First-principles data

tetragonal TaAs (tantalum arsenide) in I4_1md, No. 109, dilute limit of Sr doping by r2SCAN (remark: it replaces Ta; with a chemical potential of -0.93 eV for the replaced atom) → heat of solution from its element 1.79 eV
orthorhombic NbRh2 intermetallic in Cmmm, No. 65, (010) slab, terminated by a half-occupied layer of Rh over Nb by r2SCAN → outer atoms move out from slab middle (Rh) -0.27 Å